First-principles data

Ga$_{3}$Al$_{4}$P$_{7}$ (space group #160), Sn dopant on a P site (site 4 of 7), with 14.3% tin
functional: BLYP
remark: doubtful
net spin magnetic moment per cell: 0.226 μ_B
largest single-site spin moment (m$_{max}$): 0.107 μ_B

FeSe (space group #194)
functional: DFT (PBEsol)
electronic DOS in a window of about ±0.4 eV centered on the Fermi energy: 1.047 states/eV per atom
spin polarisation near the Fermi level: -30.89 %
largest single-site spin moment (m$_{max}$): 1.752 μ_B

B4 ZnO (10$\bar{1}$0) surface, 11.4 Å thick film
functional: DFT (r2SCAN)
surface energy γ: 1.12 J m⁻²

Ba$_{2}$TiRuO$_{6}$ (space group #225), Zr dopant on a Ti site, 1/4 substitution
functional: DFT (PBEsol)
unit-cell parameter a: 7.991 angstrom
⟨d⟩ from the doped site to its 6 NNs: 2.051 angstrom
relative change in mean atomic volume: 2.067 %

ZrTi$_{2}$SnS$_{8}$ (space group #6), 2D form, number of layers: 1
functional: PBE+D3(BJ)
calculated band gap E$_{g}$: 0.37 eV

In4AlP5 (space group R3m)
functional: DFT (LDA)
hole effective mass (harmonic mean over directions): 0.148 m_0

TiN (11$\bar{2}$0) surface (space group #187), 7.2 Å thick film
functional: DFT (PBEsol)
average nearest-neighbor distance ⟨d$_{NN}$⟩: 2.014 angstrom
slab thickness between the outermost nuclei: 5.483 angstrom
closest atom–atom distance: 1.915 angstrom

Ge$_{7}$C (11$\bar{2}$0) surface (space group #156), 7.6 Å thick film
functional: DFT (PBEsol)
E$_{vac}$ − E$_{VBM}$: 4.56 eV

ThB6 (space group Pm-3m), neutral H interstitial, 28-atom cell, B-rich
functional: DFT (r2SCAN)
formation energy E$_{f}$: 1.18 eV

Fe$_{4}$Ni (space group #87)
functional: PET-OMat-S (machine-learned potential)
C$_{44}$: 104.1 GPa

TiNbSi$_{4}$ (space group #38)
functional: DFT (PBEsol)
formation energy from the elements: -0.59 eV atom⁻¹

Ti$_{3}$VWSi$_{3}$ (space group #182)
functional: PW91
remark: doubtful: the average over energy may be far from the value at the Fermi level itself, and can even change the other way
electronic DOS in a window of about ±0.4 eV centered on the Fermi energy: 0.702 states/eV per atom